Compound, Case, Functional, Remark, Result
gas-phase reaction Al(CH3CH(CH2)CH3)2Cp → Al(CH3CH(CH2)CH3)(CH3)Cp + CH3CHCH2, -, CCSD(T)//PBE0-D3(BJ), "the same calculation in ωB97M-V missed its lab check on main-group barriers; a bond opens before this saddle, over an unknown barrier", activation enthalpy at 298 K (one step) 181.6 kJ/mol
gas-phase reaction VEt4 + NH3 → VEt3(NH2) + C2H6, -, PBE0-D3(BJ), not checked against measurements; the barrier from the reactants' complex may be much higher, "enthalpy of activation at 298 K (one step, relative to separated reactants) 64.0 kJ/mol; entropic term ΔS‡ of the one-step barrier at 298 K and 1 bar, measured from separated reactants -167 J/(mol K)"
gas-phase reaction GaH2(NiPr2) → GaH3 + iPrN=CMe2, -, CCSD(T)//PBE0-D3(BJ), not checked against measurements, enthalpy of activation at 298 K (one step) 134.6 kJ/mol
the gas-phase reaction Ti(C5Me5)H(OMe)2 → Ti(C5Me5)(OMe) + MeOH, -, PBE0-D3(BJ), not checked against measurements; the saddle lies below the separated products; the products need a change of spin, "enthalpy of activation at 298 K (one step) 219.8 kJ/mol; Δ‡S (one step, 298 K, 1 bar) 1 J/(mol K)"
gas-phase reaction PH2(NHMe) → PH + MeNH2, -, ωB97M-V//PBE0-D3(BJ), not checked against measurements; the products need a change of spin, "enthalpy of activation at 298 K (one step) 231.6 kJ/mol; ΔG^‡ for one step at 298 K, 1 bar 232 kJ/mol; ΔG^‡ for one step at 500 K, 1 bar 233 kJ/mol; ΔG^‡ for one step at 700 K, 1 bar 233 kJ/mol"
gas-phase reaction SiCl3OC(CH3)(CHC(CH3)(O)) → CH3CCC(CH3)O + SiCl3OH, -, CCSD(T)//PBE0-D3(BJ), the same calculation in ωB97M-V missed its lab check on main-group barriers, activation enthalpy at 298 K (one step) 308.1 kJ/mol
gas-phase reaction Hacac → CH3CCC(CH3)O + H2O, Hacac: acetylacetone (enol), r2SCAN+rVV10//PBE0-D3(BJ), the same calculation in ωB97M-V missed its lab check on main-group barriers, activation enthalpy at 298 K (one step) 371.1 kJ/mol
gas-phase reaction MoH2Cp2 + SiF(OSiH3)3 → MoHCp2F + SiH(OSiH3)3, second reactant: a molecular model of a fluoride; surface modeled: silica, r2SCAN-D4//ωB97X-D3(BJ), not checked against measurements, "ΔH‡ (298 K, singlet path, vs. separated reactants) 169.5 kJ/mol"